We ran HSE06 on r2SCAN geometries on an O atom (bonded to 3 Ga; 2.83 Å from the defect) at an O vacancy holding one H (charge +1; as H on metal; the missing O was bonded to 2 Ga and 1 Zn; nearest metals Ga at 1.9 Å, Zn at 2.4 Å, Ga at 2.9 Å, Ga at 3.0 Å and In at 3.5 Å) in InGaZnO₄ (amorphous) (remark: such values missed their lab check; a learned potential made the glass) and found that its ¹⁷O quadrupole coupling C_Q (eQV_zz/h) is 4.83 MHz.
When (2,4-dimethylpentadienyl)(ethylcyclopentadienyl)ruthenium adsorbed on non-crystalline SiO₂ with 4.1 surface OH groups per square nanometer (cell footprint 1.45 nm²) is calculated with transition-state theory on r2SCAN+rVV10 (remark: not checked against measurements; one patch of a glass that a learned potential made; the slab has a lower form), the kB T² d ln k_des/dT for molecular desorption at 250 °C is 1.11 eV, the log10 of the prefactor of molecular desorption in s⁻¹ at 250 °C is 18.2, the log10 of the molecular desorption rate constant in s⁻¹ at 150 °C is 5.0, the log10 of the molecular desorption rate constant in s⁻¹ at 250 °C is 7.5, the log10 of the molecular desorption rate constant in s⁻¹ at 350 °C is 9.2 and the log10 of the molecular desorption rate constant in s⁻¹ at 450 °C is 10.4.
We ran rev-vdW-DF2 on CoCp2 adsorbed on Ru(0001), with a quarter layer of O in hcp hollows (2×2) (associative (non-dissociative) adsorption at 0.99 nm⁻²) (remark: not checked against measurements) and found that its binding energy to the surface (negative if bound) is -1.59 eV.